- α-cristobalite SiO2(101) with 4.9 single silanols per nm², reaction O-SbCl2* + H2O → O-SbCl(OH)* + HCl (co-reactant's ligand exchange; following O-H* + SbCl3 → O-SbCl2* + HCl; the grafted Sb is bonded to one O of the surface), 1.63 nm² cell: rev-vdW-DF2//r2SCAN+rVV10 (remark: r2SCAN+rVV10 missed its lab check on barriers; a barrierless path may exist; the products lie above the transition state; the saddle covers only part of the step) activation barrier (from the adsorbed state) 0.72 eV, transition-state energy (relative to the separated reactants) -0.01 eV, overall barrier (largest rise from any state to a later one, desorption included) 1.17 eV
- dimerized Ge(100)-(2×1), θ(H) = 1 ML, one H on every dimer atom, reaction Ge-H* + ZrCp(NMe2)3 → Ge-Zr(C5H5)(NMe2)2* + HNMe2 (ligand exchange on a hydrogen-ended surface), slab model with a 1.28 nm² lateral cell: r2SCAN+rVV10 (remark: not checked against measurements; a lower path may exist) activation barrier (from the adsorbed state) 0.21 eV, transition-state energy (relative to the separated reactants) -0.45 eV, reverse barrier (from the adsorbed products) 0.72 eV, overall barrier (largest rise from any state to a later one, desorption included) 0.53 eV